Calculated properties

According to DFT (LDA), a sheet of SnZnSe2 in R3m (1 layer) (remark: doubtful) has an ionization potential (IP) of 6.3 eV.

At the DFT-PBEsol level, a (11$\bar{2}$0) surface slab of Ta$_{2}$AsP (thickness ≈ 10 Å, Sb substituted for the outermost As) shows an ionization potential (IP) of 4.4 eV.